First-principles data

When the (110) surface of Tl4Nb4O13 in F-43m is calculated with r2SCAN+rVV10, the surface energy σ is 0.93 J/m2.

We ran DFT-r2SCAN on BiLa2(1 1 4) in I4/mmm, No. 139 and found that its surface energy σ is 0.78 J/m2.